Compound	Space group	Theory	Formation energy [eV/atom]
Ba1 La2 O4	P21/m, No. 11	r2SCAN	-3.33